First-principles data

compound; symmetry; system; theory; remark; result
CoRh4Pt5; No. 47; -; r2SCAN with spin–orbit coupling; -; m_orb(Co) for M ∥ c 0.072 Bohr magnetons
HfOsP; No. 189; -; r²SCAN; -; "Os quadrupolar coupling magnitude 45.0 MHz; highest-frequency Os NQR line 23.5 MHz"
a-Si40N40O20; -; cobalt dopant on a silicon site; HSE; "this method failed its lab check in oxides; a learned potential made the glass"; standard deviation of the (0/-1) trap level above EV among sites 0.43 eV
Rb3NaSc2Cl9; No. 164; -; r²SCAN; -; "spin-wave stiffness 466 meV Å²; Aex 0.46 pJ/m"
cubic Si(111) covered by rhombohedral Al6Ge5(11-20); -; -; r2SCAN+rVV10 with HSE06 band edges; this method missed its lab check; ΔEc (Al6Ge5 relative to Si) -0.04 eV
La2Ni3CuAs4; No. 115; -; r²SCAN; -; convex hull distance ΔE_hull 3 meV per atom
HfO2; No. 29; beryllium dopant on a hafnium site, growth conditions giving the lowest defect formation energy; r2SCAN with HSE06 band edges; further charges may be stable; "E_f(q = 0, EF = E_VBM) 4.16 eV; E_f(q = -2, EF = E_VBM) 7.09 eV"
shimazakiite-4O (Ca2B2O5); -; hole transport; r2SCAN with spin–orbit coupling; The holes are so heavy that they may hop rather than move in bands, which the calculation assumes; "Seebeck coefficient α for a doping density of 1e+18/cm³ at 900 K 812 uV/K; Seebeck coefficient α for a doping density of 1e+19/cm³ at 900 K 613 uV/K; Seebeck coefficient α for a doping density of 1e+20/cm³ at 900 K 415 uV/K; Seebeck coefficient α for a doping density of 1e+21/cm³ at 900 K 217 uV/K"
ScMnPd2; No. 123; -; r2SCAN with spin–orbit coupling; -; "m_orb(Mn) for M ∥ c 0.011 Bohr magnetons; μ_orb of Mn (spins ∥ a) 0.012 Bohr magnetons"
rhombohedral GeSb2Te4(0001) covered by monoclinic As2Te3(001); -; -; r2SCAN+rVV10 with HSE06 band edges; this method missed its lab check; "ΔEv (As2Te3 relative to GeSb2Te4) -0.05 eV; ΔEc (As2Te3 relative to GeSb2Te4) 0.40 eV"
orthorhombic perovskite KCaF3; -; hole transport; r2SCAN with spin–orbit coupling; The holes are so heavy that they may hop rather than move in bands, which the calculation assumes; "highest power factor normalised by the relaxation time at 300 K 12 ×10¹⁰ W/(m K² s); highest power factor normalised by the relaxation time at 600 K 13 ×10¹⁰ W/(m K² s); highest power factor normalised by the relaxation time at 900 K 13 ×10¹⁰ W/(m K² s)"
Mg2MnPd6; No. 136; -; r2SCAN with spin–orbit coupling; -; "magnetic anisotropy constant K 0.055 MJ/m³; MAE 0.047 meV per magnetic atom; magnetocrystalline anisotropy field μ₀H_A 0.36 T; dimensionless magnetic hardness (κ) 0.68; theoretical maximum energy product 29 kJ/m³"